Calculated properties

With PBEsol, we obtain for monoclinic Pd2TeSe3 (space group P2_1) a density of states within about 0.4 eV of the Fermi level of 0.562 states/eV per atom.